Calculated properties

| formula | space group | case | method | remark | result |
|---|---|---|---|---|---|
| NaCuZrS3 | Cmcm | - | DFT-r2SCAN | - | high-frequency dielectric constant ε∞ (r2SCAN) 7.80 |
| AlGe3C3N | Pm | (001) surface | DFT-r2SCAN | may be polar | surface energy 1.94 J m⁻² |
| Zn3Se2S | Cc | - | DFT-r2SCAN | - | net magnetic moment μ 0.00 μB/atom |
| RhRuSc2 | Fm-3m, #225 | - | DFT-r2SCAN | - | transport spin polarization (negative if minority spins dominate) 0.00 %; minimum plasma energy ħω_p over all directions 6.46 eV; max. eigenvalue of the ωp tensor 6.46 eV; ρ × λ 9.3 10⁻¹⁶ Ω m²; ρ × λ (best axis) 9.3 10⁻¹⁶ Ω m²; ρ0λ along the worst transport axis 9.3 10⁻¹⁶ Ω m² |